compound; space group; theory; L*; CIELAB red-green coordinate a*; b* value; colour coordinate C* (CIELAB)
cubic ZrTiW₄; #216; r²SCAN; 81; -1; 3; 3